First-principles data

Ge<sub>Te</sub> (q = 0) in ordered GeS<sub>0.5</sub>Te<sub>0.5</sub> [Cm] (36-atom supercell under -2% (100) biaxial strain ({0001} of the parent hexagonal lattice), pure-element chemical potentials) was studied in r2SCAN meta-GGA (remark: doubtful: it includes the strain energy of another functional's geometry), where its formation energy E<sub>f</sub> equals 1.13 eV.

Within r2SCAN+rVV10, O<sub>i</sub> (q = 0) in tungstenite (S<sub>2</sub>W) [P6<sub>3</sub>/mmc] ((0001) biaxial strain ε = +2%, 24-atom cell, W-rich limit) (remark: doubtful: it includes the strain energy of another functional's geometry) is found to have a formation energy E<sub>f</sub> of 0.09 eV.